First-principles data

Crystal	Space group	System	Theory	Remark	Result
HfZrO$_{4}$	Pmmn	+1% uniaxial strain along [100], other dimensions held	AM05	-	electron effective mass 0.85 electron masses
zinc-blende CdS	F$\bar{4}$3m	+3% uniaxial strain along [001]	PBEsol	-	lowest optical phonon at the zone centre (negative if imaginary) 229.3 cm⁻¹
VW$_{2}$NbS$_{8}$	Pmm2	-	PBE	-	calculated band gap 0.0 eV
LaYGeI2	-	sheet, +1.5% biaxial strain in its plane	PBE	doubtful	ionization energy 4.9 eV
Si$_{2}$GeC	P$\bar{4}$m2	-0.8% uniaxial strain along [110]	rSCAN	-	density of states within about 0.2 eV of the Fermi level 0.191 states/eV per atom; mean Fermi velocity 5.124 10⁵ m/s
La$_{2}$InAl$_{2}$Sb	Imm2	-3% biaxial strain in the (001) plane, other dimensions held	PBE	-	energy relative to the unstrained cell 20.57 meV/atom; mean in-plane stress, positive in tension -4.308 GPa
YTe$_{2}$I$_{2}$	-	2D form	PBEsol	-	electron effective mass 1.58 electron masses
InBiO4	Cmcm	-	LDA	doubtful	density of states within about 0.4 eV of the Fermi level 0.061 states/eV per atom
MgCdSn$_{2}$O$_{6}$	R3	-	PBEsol	doubtful: it includes the strain energy of another functional's geometry	formation energy -1.8 eV per atom
La$_{3}$Sn	Pm$\bar{3}$m	-	PET-MAD-S 1.6 (machine-learned potential)	-	longitudinal speed of sound in a polycrystal 2.940 km/s; transverse speed of sound in a polycrystal 1.283 km/s; elastic Debye temperature 135.4 K
Nb3Ga	Pm-3n	on the lattice of V3Ga	PBEsol	-	density of states within about 0.2 eV of the Fermi level 0.987 states/eV per atom
CdZnTe2	P-4m2	+1.2% biaxial strain in the (110) plane	r2SCAN	-	electron effective mass 0.10 electron masses